Calculated properties

Formula  Symmetry  Theory  Result
Nb2ZrTaW4Si4  Amm2  PET-MAD-S 1.6 (machine-learned potential)  bulk elastic modulus 207 GPa
Nb<sub>7</sub>W<sub>5</sub>  Cmmm  PET-OMat-S (machine-learned potential)  G<sub>VRH</sub> 50.14 GPa; VRH Young's modulus 139.6 GPa; Hill-averaged Poisson ratio 0.392; longitudinal acoustic velocity (polycrystalline average) 4.741 km s⁻¹; speed of sound (shear waves, polycrystal) 1.998 km s⁻¹; θ<sub>D</sub>^el 260.1 K
Nb<sub>4</sub>C<sub>3</sub>P  R-3m  WC  average DOS within approximately ±0.2 eV of the Fermi level 0.438 states/eV per atom
LaIrPtSi<sub>2</sub>  P4/nmm  HSE03  theoretical bandgap energy 0.00 eV